compound & symmetry & system & theory & fundamental gap from one-shot GW on top of r2SCAN with SOC included [eV] & CBM spin splitting (G0W0+SOC, r²SCAN starting point) [eV] & E(lowest empty d) − E_CBM (G₀W₀/r²SCAN + SOC) [eV] \\
\hline
CrSbO4 & Cmmm & start: r²SCAN & spin-polarised G0W0 from r²SCAN (with r²SCAN+U's spin-orbit coupling added) & 2.66 & 0.00 & 0.02 \\
hexagonal FeInO₃ & - & start: r²SCAN & spin-polarised G0W0 from r²SCAN (with r²SCAN+U's spin-orbit coupling added) & 2.38 & 0.00 & 0.00 \\
V₂Si₂O₇ & P1̄ & start: r²SCAN & spin-polarised G0W0 from r²SCAN (with PBEsol+U's spin-orbit coupling added) & 2.59 & 0.00 & 0.00 \\
CaCu₃Sn₄O₁₂ & Im3̄ & start: r²SCAN & spin-polarised G0W0 from r²SCAN (with r²SCAN+U's spin-orbit coupling added) & 3.02 & 0.09 & 0.67 \\
Mn₃Ga₂O₈ & C2/m & start: r²SCAN & spin-polarised G0W0 from r²SCAN (with PBEsol+U's spin-orbit coupling added) & 2.67 & 0.00 & 0.00 \\
Mg₄VO₅ & I4/m & start: r²SCAN & spin-polarised G0W0 from r²SCAN (with r²SCAN+U's spin-orbit coupling added) & 3.56 & 0.00 & 1.60 \\
CrVO₃ & R3c & start: r²SCAN & spin-polarised G0W0 from r²SCAN (with r²SCAN+U's spin-orbit coupling added) & 1.47 & 0.00 & 0.00 \\
NiMnF₆ & R3̄ & start: r²SCAN & spin-polarised G0W0 from r²SCAN (with r²SCAN+U's spin-orbit coupling added) & 3.82 & 0.38 & 0.00 \\
crednerite (CuMnO₂) & - & start: r²SCAN & spin-polarised G0W0 from r²SCAN (with PBEsol+U's spin-orbit coupling added) & 1.58 & 0.00 & 0.00 \\
MgMo₂O₄ & Fd3̄m & start: r²SCAN & spin-polarised G0W0 from r²SCAN (with PBEsol+U's spin-orbit coupling added) & 2.19 & 0.00 & 0.00 \\
NiGeTeO₆ & P312 & start: r²SCAN & spin-polarised G0W0 from r²SCAN (with r²SCAN+U's spin-orbit coupling added) & 3.85 & 0.00 & 1.24 \\
orthorhombic chromium vanadate & - & start: r²SCAN & spin-polarised G0W0 from r²SCAN (with PBEsol+U's spin-orbit coupling added) & 3.19 & 0.00 & 0.00 \\
CuZnW2O8 & P1 & start: r²SCAN & spin-polarised G0W0 from r²SCAN (with r²SCAN+U's spin-orbit coupling added) & 2.51 & 0.00 & 0.00 \\
Rb₂NaMnF₆ & I4/mmm & start: r²SCAN & spin-polarised G0W0 from r²SCAN (with r²SCAN+U's spin-orbit coupling added) & 4.84 & 1.68 & 0.00 \\